Simulation summary

formula & space group & system & method & remark & result & experiment \\
\hline
Mo$_2$NbW & P2/m, #10 & - & DFT-PBEsol & - & mean distance from the W site to its 8 nearest neighbours 2.741 Å & - \\
GeSSe & P2/m, #10 & - & PBE+D3(BJ) & without LO-TO splitting & top optical phonon 345 cm-1 & - \\
Hf$_4$CN$_3$ & Pm-3m, #221 & - & DFT-PBEsol & - & volume 11.5 Å³/atom & - \\
NiPtGe$_2$ & Pmn2$_1$, #31 & under biaxial strain of +0.5% in the (001) plane & DFT-PBEsol & - & theoretical band gap 0.00 eV & - \\
GeSi$_5$C$_6$ & P3m1, #156 & - & DFT-PBE & - & hole mass (harmonic mean over directions) 0.604 m_e & - \\
ordered W$_{0.25}$Mo$_{0.75}$Se$_2$ & Pmm2, #25 & under biaxial strain of -3.6% in the (010) plane & GFN1-xTB (tight binding) & doubtful: it relaxed to a cell whose proportions differ from the given one's by over 8% & energy relative to the unstrained cell 28.00 meV/atom; mean in-plane stress, positive in tension -6.686 GPa & - \\
Li7AgO4 & P-43m & on the lattice of NaLi7O4 & PBE+D3(BJ) & - & hole mass (harmonic mean over directions) 1.803 m_e & - \\
ordered Sn$_{0.5}$Ge$_{0.5}$Te & Pmc2$_1$, #26 & - & rev-vdW-DF2 & - & density 6.183 g/cm³; mean distance to the nearest neighbour 2.839 Å; lattice constant a 4.317 Å; lattice constant b 4.641 Å; lattice constant c 11.97 Å; mean distance from the Te site to its 3 nearest neighbours 2.916 Å & - \\
AlV$_4$S$_8$ & F-43m, #216 & [001]–[110] shear strain: +3.38% & DFT-PBE & - & mean distance to the nearest neighbour 2.290 Å; shortest distance from S to its first shell of neighbours 2.263 Å; longest distance from S to its first shell of neighbours 2.557 Å & - \\
Rb2TeCl3I3 & R3m & - & DFT-PBEsol & - & theoretical smallest direct gap 1.992 eV & - \\
BaSrTi2O6 & I4mm & - & rSCAN & doubtful: it includes the strain energy of another functional's geometry & energy relative to the Pmm2 order 7.796 meV/atom & - \\
In2O3 & P-3m1 & - & DFT-PBEsol & - & energy of formation -1.49 eV/atom & In2O3 (Ia-3): formation enthalpy -907.1 kJ/mol, or -1.88 eV/atom (298 K) \\
AlGaNP & P3m1, #156 & - & r2SCAN+D3(BJ) & doubtful: it includes the strain energy of another functional's geometry & energy of formation -0.50 eV/atom & - \\
CaGe$_2$ & Cmmm, #65 & - & MACE-MPA-0 (machine-learned potential) & - & volume 24.0 Å³/atom & - \\
TiHgO$_2$Cl$_2$ & Pmm2, #25 & - & vdW-DF-cx & - & energy of formation -1.83 eV/atom & - \\
Fe$_3$Ru$_3$Nd$_2$Si$_4$ & P2/m, #10 & - & DFT-PBEsol & - & mean distance from the Nd site to its 20 nearest neighbours 3.224 Å & - \\